## clean TiN(100) surface, surface Ti atom (bonded to 5 N, and to C of the adsorbate; 0.1 Å above the adsorbate-free surface's top heavy atom) beside intact adsorbed Mo(CO)6, adsorbed at an areal density of 0.86/nm²
r²SCAN+rVV10 results
d<sub>min</sub>(Ti–N): 2.15 Å
length of the longest titanium–nitrogen bond: 2.21 Å
surface–adsorbate Ti–C bond length: 2.12 Å